First-principles data

Task: estimate the PBEsol result for LiAlBiNbO$_{6}$ (Pm, no. 6) (remark: doubtful).
Answer: electron effective mass 1.47 m0

Q: What does GLLB-SC give for an ultrathin sheet of PbSnS$_{2}$ (in-plane strain: +0.75%, biaxial)?
A: The electron effective mass is 0.23 m0.

When GeBi4Te7 (P-3m1) is measured, the electron mass is 0.27 m_e (298 K, conductivity mass, strongly degenerate n-type, plasma-edge reflectivity).
Q: What does LDA give for GeBi$_{4}$Te$_{7}$ (P-3m1, no. 164) (under 4 GPa)?
A: The electron effective mass is 0.11 m0.

Q: What does PBEsol give for CaSrPt$_{2}$O$_{6}$ (P-6m2, no. 187)?
A: The electron effective mass is 0.85 m0.

Task: estimate the LDA result for Ge3Si3N8 (Pm) (-2.25% uniaxial strain along [010], other dimensions held).
Answer: electron effective mass 0.62 m0

Q: What does PBE give for Ba2CaTeO6 (Fm-3m)?
A: The electron effective mass is 0.47 m0.

Q: What does PBE give for Sc$_{2}$InN$_{3}$ (P-3m1, no. 164)?
A: The electron effective mass is 0.52 m0.

Task: estimate the PBEsol result for Sn$_{2}$GeSi$_{3}$N$_{8}$ (Pm, no. 6) ((001)-plane biaxial strain: -3%, cell clamped out of plane).
Answer: electron effective mass 0.38 m0